Simulation summary

SrCrSeO6 (space group C2); r²SCAN; average QTAIM atomic volume of Sr: 17.5 Å^3; average QTAIM atomic volume of Cr: 6.8 Å^3; average QTAIM atomic volume of Se: 6.4 Å^3; average QTAIM atomic volume of O: 13.9 Å^3